Computed values

Crystal & Symmetry & Method & Energy relative to the P21/c phase [meV/atom] \\
\hline
gold monosulfide (AuS) & No. 12 & RPA@r2SCAN & -25.24 \\